When hexagonal EuIn₂ [P6₃/mmc] is calculated with r2SCAN, the mean Eu Bader volume is 22.4 Å3 and the mean In Bader volume is 31.0 Å3. We ran r2SCAN+U on Rb2Co(H2P2O7)2·2H2O [P-1] and found that its mean Rb Bader volume is 27.0 Å3, its mean Co Bader volume is 9.2 Å3, its mean H Bader volume is 1.5 Å3, its mean P Bader volume is 2.9 Å3 and its mean O Bader volume is 17.2 Å3.